According to r2SCAN on HSE06 geometries, a substitutional Co atom in Si (charge -2, spin 3/2, about Td symmetry, nucleus: Si with 4 Si at 2.35 to 2.36 Å, 5.94 Å from the atom with the most spin, mean of 12 alike) (remark: sensitive to the k-mesh; the isotropic part lacks core polarization) has an isotropic ²⁹Si hyperfine coupling a of -7.62 MHz and an axial ²⁹Si hyperfine coupling b (A∥ = a + 2b) of -0.73 MHz.